Simulation summary

PBEsol run on Mg2MnPd3 (P-3m1, No. 164) (remark: not the ground state) finished: D(E) averaged from about 0.4 eV below to about 0.4 eV above EF = 0.455 states/eV per atom, spin polarization near the Fermi level = -23.01 %, maximum site-projected spin moment = 3.947 Bohr magnetons
r2SCAN run on CuAu-type IrNb finished: D(E) averaged from about 0.4 eV below to about 0.4 eV above EF = 0.780 states/eV per atom
PBEsol run on NiAs-type titanium monoselenide, W atom occupying a Ti lattice site, 1 out of 18 finished: D(E) averaged from about 0.4 eV below to about 0.4 eV above EF = 0.621 states/eV per atom
MS-B86bl run on B3GaN2P2 (Cm, No. 8), neutral Ga-on-P antisite (next to 3 B), 32 atoms per supercell finished: D(E) averaged from about 0.4 eV below to about 0.4 eV above EF = 0.057 states/eV per atom
r2SCAN run on Ti3AlC (Pm-3m), Zr substituting for Ti, 1 in 24 finished: D(E) averaged from about 0.4 eV below to about 0.4 eV above EF = 0.640 states/eV per atom
LDA run on Ni3Sn2 (C2/m), As substituting for Sn (6-fold site), 1 in 12 finished: D(E) averaged from about 0.4 eV below to about 0.4 eV above EF = 0.585 states/eV per atom
HSE06 run on Ni2Si (Pmmn), neutral Si-on-Ni antisite (13-fold site), 36-atom cell finished: D(E) averaged from about 0.4 eV below to about 0.4 eV above EF = 0.220 states/eV per atom
EV93 run on Mn5Ni (P-62m, No. 189), Al atom occupying a Ni lattice site, dopant: Al, 25% finished: D(E) averaged from about 0.4 eV below to about 0.4 eV above EF = 1.235 states/eV per atom
rMS-RPBEl run on Ga5Ru6Ta (Cmmm, No. 65) finished: D(E) averaged from about 0.4 eV below to about 0.4 eV above EF = 0.638 states/eV per atom
r2SCAN+rVV10 run on fcc Ir (Fm-3m) finished: D(E) averaged from about 0.4 eV below to about 0.4 eV above EF = 0.888 states/eV per atom
PBEsol run on AlCoMn2 (P4mm, No. 99), Rh atom occupying a Co lattice site, 1 out of 8 (remark: doubtful) finished: D(E) averaged from about 0.4 eV below to about 0.4 eV above EF = 0.581 states/eV per atom, spin polarization near the Fermi level = 54.30 %, net magnetic moment of the simulation cell (spin only) = 16.93 Bohr magnetons, maximum site-projected spin moment = 2.174 Bohr magnetons
PBEsol run on Ti4AlGeC2 (P-6m2) finished: D(E) averaged from about 0.4 eV below to about 0.4 eV above EF = 0.394 states/eV per atom